Computed values

LiB (P63/mmc), +6.75% shear strain between [0001] and [1-100] by DFT-PBEsol → ⟨d_NN⟩ 1.934 angstrom, minimum first-shell distance around Li 2.313 angstrom, longest Li bond length in the first coordination shell 2.315 angstrom